{"compound": "triclinic SrSiO3", "space_group": "P-1, no. 2", "method": "PBEsol+D3(BJ)", "remark": "doubtful: it includes the strain energy of another functional's geometry", "enthalpy of formation [eV per atom]": -3.16, "observed": "SrSiO3 (C2/c): formation enthalpy -1633.9 kJ/mol (298 K)"}
{"compound": "monoclinic CoMg4", "space_group": "C2/c, no. 15", "method": "MACE-MPA-0 (machine-learned potential)", "enthalpy of formation [eV per atom]": 0.06}